Si(100)-(2×1) slab fully F-capped at the dimers, one F per dimer atom, etch step (*Si)2(*SiF)Si• + IF5(g) → (*Si)2(*SiF)SiF + IF4(g) (the dangling bond taking F from IF5), 1.18 nm² supercell by r²SCAN+rVV10 → Si-F distance at the transition state (a bond that the reaction forms) 2.21 Å, F-I distance at the transition state (a bond that the reaction breaks) 2.06 Å, lower bound on the transition state's imaginary frequency 367 cm-1
α-cristobalite SiO2(101) with 4.9 single silanols per nm², etch step (*O)3Si(OH) + HF(g) + HF(g) → (*O)2SiF(OH) + *OH + HF(g) (HF breaking the Si-O back bond, with a second HF as the proton's relay), 1.63 nm² cell by r²SCAN+rVV10 → Si-F distance at the transition state (a bond that the reaction forms) 1.99 Å, F-H distance at the transition state (a bond that the reaction forms) 1.16 Å, O-H distance at the transition state (a bond that the reaction forms) 1.07 Å, F-H distance at the transition state (a bond that the reaction breaks, shorter of two) 1.12 Å, F-H distance at the transition state (a bond that the reaction breaks, longer of two) 1.35 Å, Si-O distance at the transition state (a bond that the reaction breaks) 1.78 Å